Task: estimate the DFT (r2SCAN) result for full-Heusler Fe2VGa (non-spin-polarized).
Answer: theoretical density 8.50 g/cm³ and E_coh per atom 4.34 eV per atom

Q: What does r²SCAN+rVV10 give for BaSrOI2 (Ima2)?
A: The theoretical density is 4.91 g/cm³, the formation energy ΔEcp relative to the most competing phases is 25 meV atom⁻¹ and the E_coh per atom is 4.44 eV per atom.

Q: What does DFT (r2SCAN) give for La5CAs3 (P63/mcm) (non-spin-polarized)?
A: The theoretical density is 6.53 g/cm³, the E_coh per atom is 5.21 eV per atom and the N(EF) is 0.632 per eV per atom.

Q: What does DFT (PBE) give for tungsten aluminium boride (Cmcm)?
A: The theoretical density is 10.47 g/cm³, the formation energy ΔEcp relative to the most competing phases is -20 meV atom⁻¹, the E_coh per atom is 6.33 eV per atom and the N(EF) is 0.20 per eV per atom.

Task: estimate the DFT (PBE) result for RbSbCl6 (C2/c).
Answer: theoretical density 2.41 g/cm³, formation energy ΔEcp relative to the most competing phases -65 meV atom⁻¹ and E_coh per atom 2.61 eV per atom

Task: estimate the DFT (PBE) result for NiSn (P63/mmc).
Answer: theoretical density 8.39 g/cm³, formation energy ΔEcp relative to the most competing phases -13 meV atom⁻¹, E_coh per atom 4.21 eV per atom and N(EF) 0.54 per eV per atom

Task: estimate the DFT (r2SCAN) result for RbIrF5 (P4/mmm).
Answer: theoretical density 4.79 g/cm³, formation energy ΔEcp relative to the most competing phases 52 meV atom⁻¹ and E_coh per atom 3.86 eV per atom

Task: estimate the r²SCAN+U result for LaCrF6 (R-3m).
Answer: theoretical density 5.20 g/cm³ and formation energy ΔEcp relative to the most competing phases 53 meV atom⁻¹